DFT results

* KO8S2V (space group C2/m): PBEsol+DMFT computed energy band gap 1.5 eV
* Ni7W (space group P-6m2): PBEsol V/N 11 Å³ per atom